Computed values

- Nb1 O8 Sc1 Si2 [I-4m2], holes in the valence band: r²SCAN + spin-orbit coupling Seebeck coefficient at 900 K (doping 1e+18 per cm³) 804 μV/K, Seebeck coefficient at 900 K (doping 1e+19 per cm³) 606 μV/K, Seebeck coefficient at 900 K (doping 1e+20 per cm³) 409 μV/K, Seebeck coefficient at 900 K (doping 1e+21 per cm³) 225 μV/K
- chalcopyrite LiInTe$_2$ [I-42d], holes in the valence band: r²SCAN + spin-orbit coupling highest power factor over relaxation time (300 K) 6.8 ×10¹⁰ W/(m K² s), highest power factor over relaxation time (600 K) 20 ×10¹⁰ W/(m K² s), highest power factor over relaxation time (900 K) 35 ×10¹⁰ W/(m K² s)
- PtSi3P2 [P1]: r2SCAN (remark: without LO-TO splitting) highest zone-center phonon 517 cm-1
- O6 Ru1 Y3 [R-3], evaluated at temperature T = 300 K: r2SCAN median free path (heat carriers) 71 nm, median speed (heat carriers) 3.6 km/s, median lifetime (heat carriers) 16 ps